Q: What does PBEsol give for the band of the antisymmetric C-H stretch of CH2 bonded to two C (one mode per cell) at the reacting site before the step O-H* + O-Ru(EtCp)* → (O)2Ru* + EtCpH (earlier: Ru(EtCp)(dmpd) binds at O-H and loses dmpd as Hdmpd; dmpd = 2,4-dimethylpentadienyl) on amorphous SiO₂ with a surface OH density of 4.1 nm⁻² (1.5 nm² surface cell) (remark: not checked against measurements; one small patch, and a learned potential made the glass; rough, from few k-points)?
A: The IR intensity per cell summed over both in-plane directions is 1.9 km/mol.

Task: estimate the r²SCAN on r²SCAN+rVV10 geometries result for a surface Hf atom (bonded to 6 O, and to Se of the adsorbate; 3.3 Å below the adsorbate-free surface's top heavy atom) beside intact adsorbed H2Se on amorphous HfO2 with 6.7 OH per nm² (coverage 0.84 per nm²) (remark: one small patch, and a learned potential made the glass).
Answer: initial-state Bader charge of Hf (no core hole) 2.59 e and q_Bader(Hf) with the core hole (hole charge included) 2.72 e

Task: estimate the r²SCAN+rVV10 on rev-vdW-DF2 geometries result for an ordered monolayer of the thiol C12H23F3S (R-SH → RS* + ½ H2, R = 12,12,12-trifluorododecyl) on clean TiN(100) surface (areal density 3.2 nm⁻², 2-molecule supercell) (remark: not checked against measurements).
Answer: energy of reaction per attached molecule starting from the unfunctionalised substrate and the gas (negative if downhill) -2.31 eV and work function Φ of the uncoated substrate 2.79 eV

Task: estimate the r²SCAN result for In in I4/mmm (body-centered tetragonal, relaxed shear in the (011)[11̄1] system) (remark: in r2SCAN the structure is unstable, or nearly so, even before it's strained).
Answer: interatomic distance of the In-In neighbours stretched most by the load at 0% strain in shear 3.401 Å, interatomic distance of the In-In neighbours stretched most by the load at 1.4% strain in shear 3.426 Å, interatomic distance of the In-In neighbours stretched most by the load at 3.5% strain in shear 3.470 Å, interatomic distance of the In-In neighbours stretched most by the load at 5.2% strain in shear 3.509 Å, interatomic distance of the In-In neighbours stretched most by the load at 6.1% strain in shear 3.530 Å and interatomic distance of the In-In neighbours stretched most by the load at 7% strain in shear 3.550 Å

Q: What does r²SCAN+rVV10//rev-vdW-DF2 give for the reaction Rh(cod)(Cp)* → Rh(cyclo[CCH2CH2CHCHCH2CH2CH])(Cp)* + H* on Rh(211) precovered with 1.1 (Cp) per nm² (1.78 nm² cell, cod: 1,5-cyclooctadiene) (remark: the same calculation in rev-vdW-DF2 missed its lab check on clean surfaces' barriers; an adsorbate's ring lies on the surface, and has nearly left its metal; the slab's lower magnetic state isn't used)?
A: The activation barrier relative to the adsorbed reactant is 0.76 eV.

Q: What does PBEsol ΔSCF on r²SCAN+rVV10 geometries give for a surface O atom (bonded to 3 La, and to Si of the adsorbate; 0.6 Å above the adsorbate-free surface's top heavy atom) beside reacted SiHCl3 (split into Cl2HSi (on La and O) and Cl (on La)) on clean h-La₂O₃(0001) surface (surface concentration Γ = 0.83 nm⁻²) (remark: its lab check passed, but had no case like this; other products may be lower; a little less sure, as it converged slowly)?
A: The O 1s core ionization energy (relative to the vacuum level of the surface with no adsorbate, calibrated using one experimental peak) is 535.82 eV.

Q: What does r²SCAN+rVV10 give for a free-standing (001) film of 6 cation layers cut from polar orthorhombic (Pca21) Hf0.5Zr0.5O2 (polar axis c, Hf and Zr in alternate planes, with 1 HCl taken up on each face per 26 Å² cell, faces named by its polarization as cut) (remark: not checked against measurements; the film left that phase as it relaxed, and what it became depends on the search)?
A: The surface excess energy per unit area relative to the parent crystal and gaseous HCl at 0 K, averaged over both sides is 0.482 J m-2 and the ΔE vs. bulk m-phase (P21/c) and free HCl at 0 K is 171.9 meV per cation.

Task: estimate the DD-PBE0 on HSE06 geometries result for a Mo-for-In substitution in bixbyite In₂O₃ in Ia3̄ (charge +2, spin 1/2, on the In site with 6 O at a mean 2.19 Å, about C2 symmetry, nucleus: In with 6 O at 2.17 to 2.22 Å, 5.12 Å from the atom with the most spin).
Answer: quadrupolar coupling constant CQ of ¹¹⁵In -82.8 MHz and net spin within the atom's Voronoi cell 0.000 electrons

Task: estimate the r²SCAN result for Br on O's site in YAG (Y3Al5O12) in Ia-3d.
Answer: number of unpaired electrons in the +5 charge state 0.0, number of unpaired electrons in the +4 charge state 1, number of unpaired electrons in the +2 charge state 1, number of unpaired electrons in the +1 charge state 0.0, number of unpaired electrons in the 0 charge state 1 and on-site magnetic moment of Br in the +4 charge state, integrated over the PAW sphere 0.30 Bohr magnetons

Q: What does HSEsol give for the Na-Na pair (Na_Mg–Na_Mg) in periclase (MgO) (charge-state-specific ground-state geometry) (remark: not checked against measurements)?
A: The trace of the relaxation volume tensor for q = -1, EF at the VBM is 10.8 Å³ and the trace of the relaxation volume tensor for q = -1, EF at the CBM is 0.7 Å³.

Task: estimate the r²SCAN result for an O atom (bonded to 3 In and 1 Zn; to 3 In and 2 Zn without the defect; 3.20 Å from the defect) at an O vacancy (charge 0; the missing O was bonded to 3 In and 2 Zn; nearest metals Zn at 1.6 Å, In at 1.9 Å, In at 2.4 Å, Zn at 2.4 Å and In at 2.7 Å) in amorphous In-Zn oxide (In:Zn = 1:2) (remark: such values missed their lab check; a learned potential made the glass; includes a lasting rearrangement of the glass).
Answer: ¹⁷O quadrupole coupling constant (C_Q) 2.08 MHz and electric-field-gradient (EFG) asymmetry η 0.08

Q: What does r²SCAN+rVV10 give for the reaction Si-CH3 + CH3OH → Si-OCH3 + CH4 of one molecule with one Si-CH3 bond in Si₂₂C₂₂O₃₃H₆₆ supercell representing low-k OSG (SiCOH) with one terminal methyl per Si (for one representative 1.86 Å Si–C bond, attacked Si coordinated by 2 O and 2 C, leaving C by 3 H and 1 Si, at 110°, 111° and 112° to the breaking bond) (remark: not checked against measurements; the glass is a bond-switching model)?
A: The relative energy ΔE of the reactant complex (free gas + empty glass = 0) is -0.30 eV.

Task: estimate the PBEsol result for the band of the bend of SiH bonded to three Si (the higher in wavenumber of 2 such; 2 modes per cell) at the reacting site after the step Ge2H6(g) → GeH3* + GeH3* (at two bonded surface atoms (bare Si and bare Ge)) on otherwise H-passivated (110) surface of Si (1.3 nm² surface cell) (remark: not checked against measurements; the product may have lower forms; rough, from few k-points).
Answer: IR intensity per cell summed over both in-plane directions 560 km/mol

Q: What does LAK with a full core hole on r²SCAN geometries give for an O atom (neighbours Zn at 2.05 Å (which has 4 O), In at 2.05 Å (5 O), Zn at 2.07 Å (4 O), In at 2.28 Å (5 O); 2.5 Å from the defect) at an O vacancy (charge +2; the missing O was bonded to 1 In and 3 Zn; nearest metals Zn at 2.0 Å, Zn at 2.0 Å, Zn at 2.3 Å, In at 2.7 Å and In at 3.3 Å) in amorphous In-Zn-O with In:Zn = 2:1 (broadening = 1 eV, energy calibrated to expt. ZnO peak) (remark: such values missed their lab check; a learned potential made the glass)?
A: The O K-edge absorption onset at a cross section of 0.25 Mb is 531.11 eV, the intensity-weighted mean energy of the O K-edge absorption (528–548 eV) is 538.15 eV, the photon energy of the 1st of 3 absorption maxima at the oxygen K edge is 534.0 eV, the O K-edge XAS peak position (peak 2 of 3) is 535.8 eV and the O K-edge XAS peak energy E_peak (3rd of 3) is 544.2 eV.

Task: estimate the PBEsol on r²SCAN+rVV10 geometries result for a free-standing (001) slab of polar orthorhombic (Pca21) ZrO₂ with 6 cation layers (polarization along the c axis, 1×2 cell, 2 added OH⁻ ions on the positive face and 2 added H⁺ ions on the negative face, 1 La_Zr with 1 H_i in the 53 Å² cell, dopants in the outer cation layer of the negative polar surface) (remark: the same calculation in r2SCAN+rVV10 missed its lab check; includes a rearrangement of a face with the dopants in the middle).
Answer: E_seg(La) relative to mid-slab sites (negative if the segregated site is preferred) -1.622 eV per La

Q: What does rev-vdW-DF2 give for the band of the O-H stretch of OH bonded to two Al (one mode per cell) at the reacting site before the step O-SiMe3* + TiCl4 → O-TiCl3* + SiMe3Cl (earlier: SiMe3(NMe2) binds at O-H and loses NMe2 as HNMe2) on hydroxylated α-Al₂O₃(0001) surface with 15.3 bridging OH groups per nm² (1.4 nm² surface cell) (remark: not checked against measurements)?
A: The IR intensity per cell with the field normal to the surface is 4.2 km/mol.

Q: What does PBEsol ΔSCF on r²SCAN+rVV10 geometries give for an O atom (bonded to C and Ir; one of 3 alike) of intact adsorbed Ir(acac)3 on Ir(111) (clean surface) (surface concentration Γ = 0.63 nm⁻²) (remark: not checked against measurements; a charge-transfer final state, so the main line may lie higher)?
A: The core-level O 1s binding-energy shift (relative to O bonded to C and Ir in gaseous Ir(acac)3, after adding the adsorbate-free surface's work function) is 0.58 eV.

Q: What does RPBE//rev-vdW-DF2 give for H* on Cl-precovered, Al/Ir-terminated IrAl(110) (7.8 Cl/nm²) (supercell area of 1.02 nm²) (remark: the same calculation in rev-vdW-DF2 missed its lab check on clean surfaces)?
A: The formation energy referenced to gas-phase H₂ is -0.15 eV and the adsorption energy penalty vs. the clean surface (positive = weaker binding) is 0.37 eV.

Task: estimate the binary-encounter-Bethe (BEB) theory on G0W0 levels//ωB97X-D3(BJ) result for gaseous V(OMe)4 (name: tetramethoxovanadium) (remark: not checked against measurements).
Answer: electron-impact TICS at 70 eV 23.3 Å², electron-impact TICS at 100 eV 23.3 Å², electron-impact TICS at 200 eV 19.3 Å², electron-impact TICS at 500 eV 11.8 Å² and electron-impact TICS at 1000 eV 7.25 Å²

Task: estimate the LAK on r²SCAN geometries result for an In atom (bonded to 6 O; 3.96 Å from the defect) at interstitial H (charge -1; as H on metal; nearest metals In at 1.8 Å, Zn at 2.2 Å, In at 2.8 Å, In at 3.2 Å and In at 3.2 Å) in amorphous oxide with a metal composition of In:Ga:Zn = 10:1:1 (remark: such values missed their lab check, which had only other elements; a learned potential made the glass; usually not the lowest form at this charge; includes a lasting rearrangement of the glass).
Answer: ¹¹⁵In nuclear quadrupole coupling constant (C_Q) 264 MHz

Task: estimate the transition-state theory on RPBE//r²SCAN+rVV10 result for the ligand transfer F* + Al(C2H5)3 → C2H5* + AlF(C2H5)2, which hands C2H5 to a top Ga atom (originally bonded to 5 F) on GaF3(01-12) at its fivefold site (2.01 nm² cell) (remark: r2SCAN+rVV10 missed its lab check on barriers; a lower path may exist).
Answer: log10 of the rate constant (s⁻¹) from the adsorbed state at 150 °C 0.9, log10 of the rate constant (s⁻¹) from the adsorbed state at 250 °C 3.2 and log10 of the rate constant (s⁻¹) from the adsorbed state at 350 °C 4.7

Q: What does LAK on r²SCAN geometries give for an In atom (bonded to 6 O; to 5 O without the defect; 3.92 Å from the defect) at an O vacancy with one H 2.3 Å away (charge -1; as H on metal; the missing O was bonded to 1 In, 2 Ga and 1 Zn; the metals nearest to the vacant site are Ga at 1.6 Å, In at 1.7 Å, Ga at 2.5 Å, Zn at 2.6 Å and In at 3.7 Å) in amorphous oxide with a metal composition of In:Ga:Zn = 1:2:1 (remark: such values missed their lab check, which had only other elements; a learned potential made the glass; metals trap two of the electrons, and in HSE06 such forms are almost never as stable as charge +1)?
A: The ¹¹⁵In nuclear quadrupole coupling constant (C_Q) is 297 MHz.

Q: What does HSE06 on r²SCAN geometries give for GaAlAs₂ (space group P-4m2) in which Te replaces 3.12% of the As atoms (6.8×10²⁰ cm⁻³) (ordered alloy, periodically repeated neutral dopants, lattice constants fixed at the undoped r2SCAN values, no SOC) (remark: this method missed its lab check)?
A: The calculated shift in bandgap energy from the undoped to the doped crystal (host-like band edges) is -0.004 eV.

Q: What does PBEsol ΔSCF on r²SCAN+rVV10 geometries give for a Si atom (in SiH2; bonded to 2 H, and to 3 Co of the surface) of the adsorbed product of the step SiH2Cl* → SiH2* + Cl* (earlier: SiH2Cl2 dissociates at its bond to Cl) on Co(0001) (clean surface) (surface concentration Γ = 1.19 nm⁻²) (remark: its lab check passed, but had no case like this; the product may have lower forms)?
A: The BE(Si 2p3/2) relative to the Fermi edge with single-line experimental calibration is 99.35 eV.